First-principles data

According to rev-vdW-DF2, CH$_{3}$CO on the (111) surface of rhodium precovered with 6.0 CH$_{3}$C species per nm² (1.01 nm² cell) has a shortest interfacial C–Rh bond, adsorbate C to surface Rh of 1.95 Å, a shortest interfacial O–Rh bond, adsorbate O to surface Rh of 2.19 Å, an internal C-H bond length of the adsorbate of 1.10 Å, a d(C–C) in the adsorbate of 1.51 Å and an internal C-O bond length of the adsorbate of 1.26 Å.
At the rev-vdW-DF2 level, C2/RhAl(110) with mixed Al/Rh termination shows a shortest interfacial C–Rh bond, adsorbate C to surface Rh of 2.02 Å, a shortest interfacial C–Al bond, adsorbate C to surface Al of 2.16 Å and a d(C–C) in the adsorbate of 1.29 Å.